CHC* + O* → C2* + OH* on Cu(111) by rev-vdW-DF2 (remark: not checked against measurements) => surface reaction energy ΔE, each adsorbate in its own cell -0.01 eV